[HSE06//r2SCAN+rVV10] fluorinated wurtzite ZnO(0001) (5.6 bridging F/nm²) after substitution of 3.7 O/nm² by 2 F each, reaction O(surface) + 2 HF(g) → 2 F(surface) + H2O(g), cell area 1.08 nm² (remark: not checked against measurements; the polar slab has an unscreened field): integral reaction energy at this coverage, averaged from zero coverage = -1.54 eV, average reaction energy from 2.8 per nm² to this coverage = -1.41 eV
[RPBE//r2SCAN+rVV10] H-adsorbed Pt(111) (θ = 3.7 H/nm², initially adsorbate-free surface), reaction 1/2 H2(g) → H(surface), cell area 0.80 nm² (remark: r2SCAN+rVV10 missed its lab check; r2SCAN+rVV10's magnetism here may be an artefact): integral reaction energy at this coverage, averaged from zero coverage = -0.35 eV, average reaction energy from 1.2 per nm² to this coverage = -0.32 eV
[RPBE//r2SCAN+rVV10] Br-adsorbed Al(111) (θ = 4.8 Br/nm², initially adsorbate-free surface), reaction HBr(g) → Br(surface) + 1/2 H2(g), cell area 0.83 nm² (remark: r2SCAN+rVV10 missed its lab check; a rebuilt layer, which a real surface needn't reach): integral reaction energy at this coverage, averaged from zero coverage = -0.97 eV
[RPBE//r2SCAN+rVV10] S/NiAl(110) with 13.0 S atoms nm⁻² adsorbed on the originally clean surface, reaction S(g) → S(surface), cell area 0.92 nm² (remark: r2SCAN+rVV10 missed its lab check; a rebuilt layer, which a real surface needn't reach): integral reaction energy at this coverage, averaged from zero coverage = -3.77 eV
[rev-vdW-DF2//r2SCAN+rVV10] O-adsorbed Rh(100) (θ = 13.9 O/nm², initially adsorbate-free surface), reaction H2O(g) → O(surface) + H2(g), cell area 1.15 nm² (remark: r2SCAN+rVV10 missed its lab check; a rebuilt layer, which a real surface needn't reach): integral reaction energy at this coverage, averaged from zero coverage = 0.75 eV
[rev-vdW-DF2//r2SCAN+rVV10] F-substituted, OH-terminated amorphous InGaZnO4 (rearranged, 6.9 OH nm⁻² replaced), reaction OH(surface) + 1/2 F2(g) → F(surface) + 1/2 O2(g) + 1/2 H2(g), cell area 1.16 nm² (remark: not checked against measurements; one patch of a glass that a learned potential made): integral reaction energy at this coverage, averaged from zero coverage = -0.39 eV
[HSE06//r2SCAN+rVV10] HF-adsorbed fluorinated β-Ga2O3(010) (5.8 HF nm⁻², rearranged termination with terminal and bridging F), reaction HF(g) → HF(surface, split or whole), cell area 1.37 nm² (remark: not checked against measurements; a rebuilt layer, which a real surface needn't reach): integral reaction energy at this coverage, averaged from zero coverage = -0.90 eV, average reaction energy from 4.4 per nm² to this coverage = -1.00 eV
[r2SCAN+rVV10] Br/RuAl(110) with 12.0 Br atoms nm⁻² adsorbed on the originally clean surface, reaction 1/2 Br2(g) → Br(surface), cell area 1.00 nm² (remark: this method missed its lab check; a rebuilt layer, which a real surface needn't reach; r2SCAN+rVV10's magnetism here may be an artefact): integral reaction energy at this coverage, averaged from zero coverage = -1.81 eV, average reaction energy from 8.0 per nm² to this coverage = -0.93 eV
[HSE06//r2SCAN+rVV10] initially bare Ge(100), with buckled dimers (p(2×2)), after adsorbing 7.8 Br per nm², reaction HBr(g) → Br(surface) + 1/2 H2(g), 1.28 nm² cell (remark: r2SCAN+rVV10 missed its lab check on metals; a rebuilt layer, which a real surface needn't reach): integral reaction energy at this coverage, averaged from zero coverage = -0.90 eV
[RPBE//r2SCAN+rVV10] S-adsorbed Cu(110) (θ = 5.6 S/nm², initially adsorbate-free surface), reaction 1/2 S2(g) → S(surface), cell area 0.72 nm² (remark: r2SCAN+rVV10 missed its lab check): integral reaction energy at this coverage, averaged from zero coverage = -1.92 eV, average reaction energy from 2.8 per nm² to this coverage = -1.87 eV
[r2SCAN+rVV10] mixed H/F-terminated Si(100)-(2×1), made from the one-H-per-dimer-atom surface by replacing 5.1 H per nm² with F, reaction H(surface) + HF(g) → F(surface) + H2(g), cell area 1.18 nm² (remark: this method missed its lab check on metals): integral reaction energy at this coverage, averaged from zero coverage = -0.99 eV, average reaction energy from 3.4 per nm² to this coverage = -0.96 eV
[RPBE//r2SCAN+rVV10] monolayer MoS2, after replacing 8.6 S per nm² by F, reaction S(surface) + HF(g) + 1/2 H2(g) → F(surface) + H2S(g), 1.40 nm² cell (remark: not checked against measurements; a rebuilt layer, which a real surface needn't reach): integral reaction energy at this coverage, averaged from zero coverage = 1.35 eV, average reaction energy from 5.7 per nm² to this coverage = 1.03 eV